First-principles data

According to PBEsol ΔSCF on r²SCAN+rVV10 geometries, a Hf atom (in C8H21HfO4; bonded to 4 O, and to 3 Ru of the surface) of reacted Hf(OEt)4 (turned into C8H21HfO4 (with H from the slab, on Ru)) on Ru(0001)-(1×1)-H with H in all fcc hollows (coverage 0.63 per nm²) (remark: its lab check passed, but had no case like this; its calibration, in a metal, may not carry over; other products may be lower; less sure for a transition metal in a compound) has a Hf 4f7/2 BE (vs. EF, one-point calibration to experiment) of 15.27 eV. At the r²SCAN ΔSCF on r²SCAN+rVV10 geometries level, a surface Hf atom (bonded to 7 O, and to S of the adsorbate; 1.5 Å below the adsorbate-free surface's top heavy atom) beside reacted MeSH (split into CH3S (on Hf) and H (on O)) on clean monoclinic HfO₂(-111) slab (coverage 0.76 per nm²) (remark: its lab check passed, but had no case like this; its calibration, in a metal, may not carry over; other products may be lower; less sure for a transition metal in a compound) shows a Hf 4f7/2 core-level binding energy (CLBE, from the surface's pre-adsorption vacuum level, aligned to one measured peak) of 21.66 eV. At the r²SCAN ΔSCF on r²SCAN+rVV10 geometries level, a Hf atom (in C12H30HfN3; bonded to 3 N, and to 2 O of the surface) of reacted Hf(NEt2)4 (split into C12H30HfN3 (on O) and C4H10N (on Mo)) on Mo(110)-(2×1)-O (θ = 1/2, 3-fold hollow sites) (coverage 0.55 per nm²) (remark: its lab check passed, but had no case like this; its calibration, in a metal, may not carry over; other products may be lower; less sure for a transition metal in a compound) shows a Hf 4f7/2 BE (vs. EF, one-point calibration to experiment) of 15.71 eV. At the r²SCAN ΔSCF on r²SCAN+rVV10 geometries level, a Hf atom (in a molecule with no bond to the surface; bonded to O and 11 C) of intact adsorbed Hf(MeCp)2Me(OMe) on hydroxyl-terminated α-Al₂O₃(0001) at a bridging OH coverage of 15.3 nm⁻² (coverage 0.73 per nm²) (remark: its lab check passed, but had no case like this; its calibration, in a metal, may not carry over; less sure for a transition metal in a compound) shows a Hf 4f7/2 core-level binding energy (CLBE, from the surface's pre-adsorption vacuum level, aligned to one measured peak) of 20.21 eV. According to HSE06 ΔSCF on r²SCAN+rVV10 geometries, a Hf atom (in C9H17HfN2; bonded to 2 N and 5 C, and to O of the surface) of reacted HfCp(NMe2)3 (split into C9H17HfN2 (on O) and C2H6N (on Sn)) on bare rutile SnO2(110) (coverage 0.78 per nm²) (remark: its lab check passed, but had no case like this; its calibration, in a metal, may not carry over; other products may be lower; less sure for a transition metal in a compound) has a Hf 4f7/2 core-level binding energy (CLBE, from the surface's pre-adsorption vacuum level, aligned to one measured peak) of 22.07 eV. According to HSE06 ΔSCF on r²SCAN+rVV10 geometries, a Hf atom (in C7H17HfN2O2; bonded to 2 N and 2 O, and to 2 O of the surface) of the adsorbed product of the step O-Hf(NEtMe)3* + HCOOH → O-Hf(NEtMe)2(O2CH)* + HNEtMe (earlier: Hf(NEtMe)4 binds at O-H and loses NEtMe as HNEtMe) on α-cristobalite SiO2(101) with 4.9 single silanols per nm² (coverage 0.61 per nm²) (remark: its lab check passed, but had no case like this; its calibration, in a metal, may not carry over; the product may have lower forms; less sure for a transition metal in a compound) has a Hf 4f7/2 core-level binding energy (CLBE, from the surface's pre-adsorption vacuum level, aligned to one measured peak) of 21.88 eV. According to HSE06 ΔSCF on r²SCAN+rVV10 geometries, a Hf atom (in Cl3Hf; bonded to 3 Cl, and to 3 O of the surface) of reacted HfCl4 (split into Cl3Hf (on O and Y) and Cl (on Y)) on hydroxyl-terminated bixbyite Y₂O₃(111) with 3.1 bridging OH groups per square nanometer (coverage 0.52 per nm²) (remark: its lab check passed, but had no case like this; its calibration, in a metal, may not carry over; other products may be lower; less sure for a transition metal in a compound) has a Hf 4f7/2 core-level binding energy (CLBE, from the surface's pre-adsorption vacuum level, aligned to one measured peak) of 20.22 eV. At the r²SCAN ΔSCF on r²SCAN+rVV10 geometries level, a Hf atom (in C8H27HfN4; bonded to 4 N, and to O of the surface) of reacted Hf(NMe2)4 (turned into C8H27HfN4 (with H3 from the slab, on O)) on TiN(111), with a full layer of O in the places of the next N, and H on one O in three (coverage 0.62 per nm²) (remark: its lab check passed, but had no case like this; an idealized termination; its calibration, in a metal, may not carry over; other products may be lower; less sure for a transition metal in a compound) shows a Hf 4f7/2 BE (vs. EF, one-point calibration to experiment) of 17.06 eV. According to PBEsol ΔSCF on r²SCAN+rVV10 geometries, a Hf atom (bonded to 3 N and C, and to 3 Co and Si of the surface) of intact adsorbed HfCp(NMe2)3 on pristine CoSi₂(111) terminated by a complete Si–Co–Si triple layer (coverage 0.91 per nm²) (remark: its lab check passed, but had no case like this; partly dissociated, with a bond stretched by over 18%; its calibration, in a metal, may not carry over; less sure for a transition metal in a compound) has a Hf 4f7/2 BE (vs. EF, one-point calibration to experiment) of 15.73 eV.